First-principles data

## intermetallic Ru₃Co₆Cu₅ (P3m1), ε_[0001] = +1%, uniaxial
PBEsol results
mean lateral strain ε_lat: -0.226 %

## InBSb₂ (P4̄m2), ε_[001] = +1.5%, uniaxial
r²SCAN results
mean lateral strain ε_lat: -0.476 %

## Ga₂TeSe (P6̄m2), ε_[11̄00] = -2%, uniaxial
PBE+D3(BJ) results
mean lateral strain ε_lat: 0.498 %

## TaNbN2 (P-6m2), -2% uniaxial strain along [0001]
PBE results
mean lateral strain ε_lat: 0.356 %

## Ni₂BaAsSb (I4mm), ε_[001] = +1.5%, uniaxial
PBEsol results
mean lateral strain ε_lat: -0.441 %

## Sn₇Ge₃Si₂ (P3m1), ε_[11̄00] = -0.8%, uniaxial
PBE results
mean lateral strain ε_lat: 0.376 %

## Ru₂Co₂NiSi₁₀ (ruthenium cobalt nickel silicide) (R3m), ε_[0001] = +1.5%, uniaxial
PBE results
mean lateral strain ε_lat: -0.449 %

## Fe7Co4Ni3 (P4/mmm), -0.75% uniaxial strain along [001]
PBEsol results
mean lateral strain ε_lat: 0.321 %

## GaIn₃Te₂Se₂ (P3m1), ε_[11̄00] = -3%, uniaxial
PBE+D3(BJ) results
mean lateral strain ε_lat: 0.798 %

## ScBiAl₂O₆ (scandium bismuth aluminum oxide) (R3), ε_[0001] = -1.6%, uniaxial
PBE results
mean lateral strain ε_lat: 0.249 %

## InGaAsSb (R3m), ε_[0001] = +1.5%, uniaxial
LDA results
mean lateral strain ε_lat: -0.310 %

## Cs₃CuO (cesium copper oxide) (P6₃/mmc), ε_[11̄00] = -0.5%, uniaxial
PBEsol results
remark: doubtful
mean lateral strain ε_lat: 0.119 %

## intermetallic HfAl (P6̄m2), ε_[11̄00] = +2%, uniaxial
PBEsol results
mean lateral strain ε_lat: -0.686 %

## silver cobalt oxide (AgCoO₂) (R3̄m), ε_[0001] = +1.5%, uniaxial
PBEsol results
mean lateral strain ε_lat: -0.404 %

## Al₂PAs (P4̄m2), ε_[110] = -1%, uniaxial
PBEsol results
mean lateral strain ε_lat: 0.345 %

## Nb₂Zr₄C₃N₃ (P3̄m1), ε_[112̄0] = +1.2%, uniaxial
PBEsol results
mean lateral strain ε_lat: -0.289 %